We ran HSE06-D3(BJ)//r2SCAN+rVV10 with a CCSD(T) cluster correction on the etch step (*O)2SiF(OH) + HCl(g) → (*O)2SiClF + H2O(g) (HCl replacing OH) on α-quartz SiO2(0001) with 9.7 geminal silanols per nm² (1.44 nm² cell) (remark: r2SCAN+rVV10 missed its lab check on barriers) and found that its intrinsic activation barrier (referenced to the adsorbed reactants) is 1.26 eV, its ΔE_TS vs. isolated reactants is 1.02 eV, its transition-state energy relative to the adsorbed products is 0.83 eV and its overall activation energy (maximum energy rise from any state to any later state, desorption included) is 1.26 eV.
When an In atom (with a share of the trapped electrons; neighbours O at 2.17, 2.24, 2.25 and 2.55 Å; nearest metal In at 2.86 Å; 0.99 Å from the defect) at an O vacancy (charge 0; the missing O was bonded to 2 In and 1 Ga; nearest metals In at 1.0 Å, In at 2.2 Å, Ga at 2.9 Å, Ga at 3.4 Å and Zn at 3.7 Å) in a-InGaZnO4 obtained at a quenching rate of 270 K ps⁻¹ is calculated with r2SCAN ΔSCF (remark: not checked against measurements; a learned potential made the glass; the structure isn't a minimum in HSE06), the ΔE_B(In 3d) with respect to the pristine-film In average is -0.14 eV.